According to PET-OMat-S (machine-learned potential), tetragonal AlFe3V2 in P4/mmm, #123 has a lowest zone-centre optic mode frequency (negative when imaginary) of 136.5 cm-1.
According to PET-OMat-S (machine-learned potential), hexagonal Ni5Mo in P-62m, #189 has a lowest zone-centre optic mode frequency (negative when imaginary) of 148.4 cm-1.
At the GGA-PBEsol level, monoclinic CuScBaTe3 in P2_1/m, #11 shows a lowest zone-centre optic mode frequency (negative when imaginary) of 33.22 cm-1.
According to PET-MAD-S 1.6 (machine-learned potential), MgLaY in I4mm has a lowest zone-centre optic mode frequency (negative when imaginary) of 95.07 cm-1.
According to GGA-PBEsol, La2GeS5 in Pbam has a lowest zone-centre optic mode frequency (negative when imaginary) of 57.27 cm-1.
According to PET-MAD-S 1.6 (machine-learned potential), trigonal AuPt2Ba6 in P-31m, #162 has a lowest zone-centre optic mode frequency (negative when imaginary) of 29.04 cm-1.
At the GGA-PBEsol level, monoclinic ordered Cd0.8Hg0.2Te in Cm, #8 shows a lowest zone-centre optic mode frequency (negative when imaginary) of 24.45 cm-1.
At the GGA-PBEsol level, trigonal WMnBaO6 in P312, #149 shows a lowest zone-centre optic mode frequency (negative when imaginary) of 65.08 cm-1.
At the GGA-PBEsol level, rhombohedral Nb3TiCN3 in R3m, #160 shows a lowest zone-centre optic mode frequency (negative when imaginary) of 118.6 cm-1.
According to PET-OMat-S (machine-learned potential), hexagonal Ni2PdCo3 in P-6m2, #187 has a lowest zone-centre optic mode frequency (negative when imaginary) of 68.35 cm-1.
At the PET-OMAD-S (machine-learned potential) level, monoclinic AgPt5Mg6 in P2/m, #10 shows a lowest zone-centre optic mode frequency (negative when imaginary) of 53.50 cm-1.
According to PET-OMAD-S (machine-learned potential), Hf2Ti4In2C in I4/mmm (remark: doubtful: it relaxed to a cell whose proportions differ from the given one's by over 8%) has a lowest zone-centre optic mode frequency (negative when imaginary) of 81.06 cm-1.
At the MACE-MPA-0 (machine-learned potential) level, orthorhombic Al5Pd2Ba in Immm, #71 shows a lowest zone-centre optic mode frequency (negative when imaginary) of 60.93 cm-1.
According to GGA-PBEsol, tetragonal Ir5Ru4 in I4/mmm, #139 has a lowest zone-centre optic mode frequency (negative when imaginary) of 129.1 cm-1.
According to GGA-PBEsol, hexagonal Al3RhIr2Hf3 in P-62m, #189 has a lowest zone-centre optic mode frequency (negative when imaginary) of 100.6 cm-1.
According to LDA, hexagonal BaGeAs in P-6m2, #187 has a lowest zone-centre optic mode frequency (negative when imaginary) of 86.64 cm-1.
At the PET-OMat-S (machine-learned potential) level, BaCu2Sb2Se6 in P-1 shows a lowest zone-centre optic mode frequency (negative when imaginary) of 29.31 cm-1.
At the PET-OMat-S (machine-learned potential) level, tetragonal Ga2ZnPdSr in I-4m2, #119 shows a lowest zone-centre optic mode frequency (negative when imaginary) of 33.42 cm-1.
According to PET-OMat-S (machine-learned potential), trigonal ordered Hf0.75Ti0.25As in P3m1, #156 has a lowest zone-centre optic mode frequency (negative when imaginary) of 73.92 cm-1.
According to SevenNet-l3i5 (machine-learned potential), Sc6TaO12 in R-3 has a lowest zone-centre optic mode frequency (negative when imaginary) of 112.2 cm-1.
According to GGA-PBEsol, tetragonal Ga4CuRh3 in I4/mmm, #139 has a lowest zone-centre optic mode frequency (negative when imaginary) of 85.63 cm-1.
According to PET-OMAD-S (machine-learned potential), HgZn3Se4 in P3m1 has a lowest zone-centre optic mode frequency (negative when imaginary) of 24.99 cm-1.
According to MACE-MPA-0 (machine-learned potential), La3Ni2Si3 in Cmcm has a lowest zone-centre optic mode frequency (negative when imaginary) of 40.28 cm-1.
At the PET-OMat-S (machine-learned potential) level, cubic NiInGe in F-43m, #216 shows a lowest zone-centre optic mode frequency (negative when imaginary) of 140.6 cm-1.